Computed values

| Compound | Space group | System | Method | Remark | Result |
|---|---|---|---|---|---|
| bare AlN(10-10) | - | N atom (in C10H24N3W; bonded to C and W, and to Al of the surface) of reacted W(NtBu)2(NMe2)2 (split into C10H24N3W (on Al and N) and C2H6N (on Al)), coverage 0.59 per nm² | r2SCAN on r2SCAN+rVV10 geometries | other products may be lower | Bader atomic charge q(N) in the electronic ground state -1.40 e; Bader charge on N in the core-hole state, including the charge of the hole -1.26 e; Bader electrons gained by the adsorbate upon core-hole creation (overestimates the charge transfer) 0.35 |
| In-Zn-O in the amorphous phase (In:Zn at. ratio 2:1) | - | In atom (with a share of the trapped electrons; neighbours O at 2.14, 2.18, 2.21 and 2.33 Å; nearest metal In at 2.94 Å; 1.91 Å from the defect) at an O vacancy (charge 0; the missing O was bonded to 2 In and 1 Zn; nearest metals In at 1.5 Å, In at 1.9 Å, Zn at 2.1 Å, Zn at 3.6 Å and In at 3.6 Å) | r²SCAN | not checked against measurements; a learned potential made the glass; includes a lasting rearrangement of the glass; with the core hole its sign may differ | initial-state contribution to the In 1s binding energy shift from the average over In atoms in the defect-free film 0.15 eV; In 1s binding energy shift without final-state effects, relative to the same atom in the absence of the defect 0.10 eV |
| rock salt Al0.67Sc0.33N with Hf on 2.08% of the cation sites and C on 2.08% of the anion sites | - | stress-free, one quasi-random Al31Sc16HfCN47 cell | r²SCAN | not checked against measurements | a lattice parameter 4.237 angstrom |
| gaseous CrO2Cl | - | name: chlorodioxochromium | G0W0@ωB97X-D3(BJ)//ωB97X-D3(BJ) | not checked against measurements | negative of the energy of occupied level 7 relative to vacuum, counted from the highest, degenerate levels grouped 13.2 eV; negative of the energy of occupied level 8 relative to vacuum, counted from the highest, degenerate levels grouped 13.3 eV; negative of the energy of occupied level 9 relative to vacuum, counted from the highest, degenerate levels grouped 14.0 eV; negative of the energy of occupied level 10 relative to vacuum, counted from the highest, degenerate levels grouped 14.3 eV; negative of the energy of occupied level 11 relative to vacuum, counted from the highest, degenerate levels grouped 14.6 eV; negative of the energy of occupied level 12 relative to vacuum, counted from the highest, degenerate levels grouped 14.7 eV |
| MoO₂Cl₂ adsorbate on Si-terminated Mo₃Si(110) bearing 14.8 H atoms nm⁻² | - | 1.35 nm² cell | rev-vdW-DF2 | this method missed its lab check on clean surfaces; the layer rearranges into a higher form than its reference, and a lower one may exist; an adsorbed state may be short-lived; it may split as it lands | change in adsorption energy relative to the clean surface (positive = weaker binding) 0.60 eV |
| ordered Mg₀.₇₅Cd₀.₂₅Te | P4̄3m, cubic | titanium replacing magnesium (Ti(Mg)), an ordered alloy | HSE06 | this method missed its lab check on levels | PL FWHM (300 K, electron capture, initial charge +1) 0.31 eV |
| wurtzite ZnO | P63mc | Cu on Zn's site next to Ga on Zn's site, charge +1, spin 1/2, about C1 symmetry, nucleus: O with 1 Cu at 1.91 Å and 3 Zn at 1.98 to 1.99 Å, 1.91 Å from the atom with the most spin | HSE06 | - | ¹⁷O principal hyperfine coupling constant (smallest in magnitude) -23.6 MHz; ¹⁷O HFC principal value Aii (second largest in magnitude) -23.6 MHz; largest-magnitude principal value of the ¹⁷O hyperfine tensor -72.1 MHz; core-polarisation term of the isotropic ¹⁷O HFCC 12.8 MHz |
| amorphous Ga-Zn oxide (Ga:Zn = 1:5) | - | O atom (bonded to 2 Ga and 1 Zn; 3.10 Å from the defect) at interstitial H (charge +1; as a hydroxyl; nearest metals Ga at 2.5 Å, Zn at 2.6 Å, Zn at 2.9 Å, Zn at 2.9 Å and Zn at 3.0 Å) | HSE06 on r2SCAN geometries | such values missed their lab check; a learned potential made the glass | nuclear quadrupole coupling constant C_Q of ¹⁷O 5.01 MHz |
| amorphous In-Ga-Zn oxide (In:Ga:Zn = 3:1:1) | - | In atom (bonded to 6 O; 3.85 Å from the defect) at an O vacancy (charge 0; the missing O was bonded to 2 In and 2 Zn; nearest metals Zn at 1.4 Å, Zn at 1.5 Å, In at 2.4 Å, In at 2.6 Å and Zn at 3.6 Å) | HSE06 on r2SCAN geometries | such values missed their lab check, which had only other elements; a learned potential made the glass | indium-115 quadrupolar coupling C_Q 154 MHz |
| interstitial hydrogen near the Si₂N₂O/Si(001) heterointerface | - | 1.3 Å into the Si from interface 2, bonded to 2 Si at charge +1, bonded to 1 Si at charge -1 | HSE06 | one site in one model; a metastable level; this method missed its lab check; includes rebonding | total mass-weighted displacement, 0/-1 7.1 amu^½ Å |
| overall reaction MoO₂Cl₂(g) + 10 SiHCl₃(g) = MoSi₂(s) + 8 SiCl₄(g) + 3 H₂(g) + 2 H₂O(g) | - | - | RPBE//rev-vdW-DF2 | this method missed its lab check, putting depositions too far uphill | electronic energy of reaction -1.25 eV; Gibbs free energy change at 200 °C for gaseous reactants and products each at 1 bar -1.30 eV; Gibbs free energy change at 300 °C for gaseous reactants and products each at 1 bar -1.34 eV; Gibbs free energy change at 400 °C for gaseous reactants and products each at 1 bar -1.39 eV |
| the gas-phase silylation MoOF4 + SiH2Cl2 → MoO(SiHCl2)F3 + HF | - | - | PW6B95-D3(BJ)//ωB97X-D3(BJ) (ωB97X-V for some structures) | not checked against measurements | enthalpy barrier at 298 K with respect to the free reactants on the singlet potential energy surface 190.9 kJ/mol |